Simulation summary

revTPSS run on TbNi3GaB (P6/mmm) (remark: 4f moments left out) finished: total magnetic moment per atom = 0.0 μB per atom
r2SCAN run on BiCu15MgZn8Ge7S32 (P-4) finished: rigidity modulus = 30 GPa, E = 80 GPa
r2SCAN+rVV10 run on CsC7Te (R-3) finished: mass density = 3.31 g/cm³, formation energy with respect to competing phases = 49 meV per atom, cohesive energy per atom = 6.56 eV per atom, total DOS at the Fermi energy = 0.11 per eV per atom
r2SCAN+U+rVV10 run on Ni3Mo4O15 (Cc) finished: calculated smallest direct band-gap energy Eg,dir = 2.15 eV
r2SCAN+U, at the ground state's structure run on La3Al5O12 (Ia-3d) finished: estimated energy of the trivalent cerium 5d state below the bottom of the conduction band = 0.23 eV
r2SCAN+rVV10 run on Be4TeSe3 (P3m1) finished: calculated E_gap = 1.9 eV
r2SCAN run on Rh3Cu2Al4 (I4/mmm), (109) slab finished: surface energy per unit area = 1.9 J m-2
r2SCAN run on LiZr2Zn3 (R-3m) finished: mean E_vac for a set of vacancies = 1.66 eV
DD-r2SCANH with spin-orbit coupling run on BeSn2Si2O7 (P-42_1m) finished: calculated E_gap = 4.8 eV
r2SCAN run on Sc2S3 (Fddd) finished: mass density = 2.89 g/cm³, cohesive energy per atom = 5.58 eV per atom [expt.: density = 2.89 g/cm³ (pycnometer), cohesive energy = 5.71 eV per atom (heats of formation)]
r2SCAN run on Ca3MgAl8 (P-4m2) finished: bulk modulus K = 62 GPa
r2SCAN+U+rVV10 run on TlNi2GeO3(AsO4) (P-3) finished: calculated smallest direct band-gap energy Eg,dir = 3.32 eV
HSE06 run on Ac2Si2Se7 (P21/c) finished: calculated E_gap = 2.7 eV
r2SCAN run on Ca3IrO6 (R-3), (11-20) surface (remark: perhaps lowered by a distortion) finished: surface energy per unit area = 1.4 J m-2
r2SCAN run on NbAl (Cmmm), (100) surface finished: E_vac − EF = 4.0 eV
r2SCAN+rVV10 run on Cs2Au (P-3m1), (01-13) surface finished: surface energy per unit area = 0.1 J m-2